{"formula": "gas-phase dissociative ionization e⁻ + GaEtCl → GaEt + Cl⁺ + 2 e⁻", "xc": "PBE0-D3(BJ)//ωB97X-D3(BJ)", "remark": "not checked against measurements", "thermochemical threshold energy at 0 K [eV]": 16.09}
{"formula": "gas-phase DEA process e⁻ + Zn(O2CH) → Zn + O2CH⁻", "xc": "CCSD(T)//ωB97X-D3(BJ)", "remark": "not checked against measurements", "thermochemical threshold energy at 0 K [eV]": -1.21}
{"formula": "gas-phase dissociative electron attachment e⁻ + SnH3Et → SnH2Et⁻ + H", "xc": "PBE0-D3(BJ)//ωB97X-D3(BJ)", "remark": "not checked against measurements", "thermochemical threshold energy at 0 K [eV]": 1.41}
{"formula": "GeBr⁺ formation from gas-phase GeBr2 (e⁻ + GeBr2 → GeBr⁺ + Br + 2e⁻)", "xc": "ωB97M-V//ωB97X-D3(BJ)", "remark": "not checked against measurements", "thermochemical threshold energy at 0 K [eV]": 10.59}
{"formula": "gas-phase dissociative ionization e⁻ + nBuOH → nBu + OH⁺ + 2 e⁻", "case": "parent molecule: 1-butanol", "xc": "PBE0-D3(BJ)//ωB97X-D3(BJ)", "thermochemical threshold energy at 0 K [eV]": 16.80}
{"formula": "the gas-phase dissociative electron attachment e⁻ + Ir(Me-amd)(C2H4)2 → Ir(Me-amd)(C2H4)⁻ + C2H4", "case": "Me-amd: N,N'-dimethylacetamidinato", "xc": "B2GP-PLYP-D3(BJ)//ωB97X-D3(BJ)", "remark": "not checked against measurements", "thermochemical threshold energy at 0 K [eV]": 1.42}
{"formula": "dissociative electron ionisation of an isolated CHFClBr molecule giving neutral CHFCl, Br⁺ and 2 outgoing electrons", "xc": "ωB97M-V//ωB97X-D3(BJ)", "thermochemical threshold energy at 0 K [eV]": 14.41}
{"formula": "gas-phase dissociative ionization e⁻ + InMePh → InMe⁺ + Ph + 2 e⁻", "xc": "CCSD(T)//ωB97X-D3(BJ)", "remark": "not checked against measurements", "thermochemical threshold energy at 0 K [eV]": 8.96}
{"formula": "CHFI⁺ formation from gas-phase CHFI2 (e⁻ + CHFI2 → CHFI⁺ + I + 2e⁻)", "xc": "r2SCAN-D4//ωB97X-D3(BJ)", "thermochemical threshold energy at 0 K [eV]": 10.13}